First-principles data

oxygen vacancy with an added nitrogen atom near the interface of monoclinic HfO2(001) deposited on amorphous SiO2, distance to interface 1 = 2.5 Å, in m-HfO2
functional: HSE06
remark: one site in one model; this method missed its lab check
(+2/-1) charge transition level above the VBM of monoclinic HfO2: 1.73 eV